TaWMoP3 (P3m1, #156)
functional: r2SCAN
formation enthalpy: -0.70 eV per atom

chalcopyrite silver aluminium telluride
functional: PBE
formation enthalpy: -0.36 eV per atom